Ba₃SiO₅ (I4/mcm)
functional: LDA
remark: doubtful: it includes the strain energy of another functional's geometry
enthalpy of formation: -3.3 eV/atom

NbRu₂Pt (P4/mmm)
functional: LAK
remark: doubtful: it includes the strain energy of another functional's geometry
enthalpy of formation: -0.4 eV/atom

RuMo₃ (P2₁/m)
functional: vdW-DF-cx
remark: doubtful: it includes the strain energy of another functional's geometry
enthalpy of formation: 0.2 eV/atom

Y₂Sb (P4/nmm)
functional: GGA-PBEsol
enthalpy of formation: -0.9 eV/atom

AuInO₂ (R3̄m)
functional: GGA-PBEsol
enthalpy of formation: -1.0 eV/atom

ScCu₂Zn (Fm3̄m)
functional: r²SCAN
enthalpy of formation: -0.3 eV/atom

MgS (P4₂/mnm)
functional: GGA-PBEsol
enthalpy of formation: -1.4 eV/atom
experiment: MgS (Fm-3m): formation enthalpy -84.39 kcal/mol (298 K)

Mo₃Co₃Ni₂ (Pmm2)
functional: r²SCAN
remark: doubtful
enthalpy of formation: 0.2 eV/atom